First-principles data

r²SCAN gives the (102) surface of AgHg2AlS4 (space group I-42m) an E<sub>ad</sub> (intact CH<sub>4</sub>, r2SCAN) of -0.14 eV.

r²SCAN predicts that the Zr<sub>5</sub>Sn<sub>3</sub>Si (10-10) surface (space group P6<sub>3</sub>/mcm) has an E<sub>ad</sub> (intact CH<sub>4</sub>, r2SCAN) of -0.11 eV.

r²SCAN predicts that the SrAgP (10-12) surface (space group P6<sub>3</sub>/mmc) has an E<sub>ad</sub> (intact CH<sub>4</sub>, r2SCAN) of -0.17 eV.

r²SCAN predicts that the Zr<sub>3</sub>Ni<sub>3</sub>Sb<sub>4</sub> (110) surface (space group I-43d) has an E<sub>ad</sub> (intact CH<sub>4</sub>, r2SCAN) of -0.29 eV.

r²SCAN gives the CaCrSi<sub>2</sub>O<sub>6</sub> (010) surface (space group C2/c) an E<sub>ad</sub> (intact CH<sub>4</sub>, r2SCAN) of -0.24 eV.

r²SCAN predicts that the (112) surface of Co3Pd4 (space group C2/m) has an E<sub>ad</sub> (intact CH<sub>4</sub>, r2SCAN) of -0.10 eV.

r²SCAN predicts that the monoclinic Ga<sub>2</sub>S<sub>3</sub> (010) surface (space group Cc) has an E<sub>ad</sub> (intact CH<sub>4</sub>, r2SCAN) of -0.14 eV.

r²SCAN gives the Sm<sub>3</sub>Pd<sub>7</sub>Ga<sub>4</sub> (112) surface (space group C2/m) an E<sub>ad</sub> (intact CH<sub>4</sub>, r2SCAN) of -0.29 eV.